With r2SCAN, we obtain for intermetallic SrMg2Au2 [No. 139] a Vzz(Sr) of 3.27 ×10²¹ V/m², a quadrupole asymmetry parameter for strontium of 0.00, an absolute value of the nuclear quadrupole coupling constant of strontium of 24.1 MHz, a highest zero-field quadrupole resonance frequency of the Sr nuclei of 4.02 MHz and a Vzz(Mg) of 0.03 ×10²¹ V/m².
With r2SCAN, we obtain for La2PdZn4Al3 [P-4m2] a zinc 3d occupation number per atom of 9.9, a mean energy of the filled zinc 3d states measured from the Fermi level of -7.46 eV, an aluminum 3p occupation number per atom of 2.8 and a mean energy of the filled aluminum 3p states measured from the Fermi level of -2.39 eV.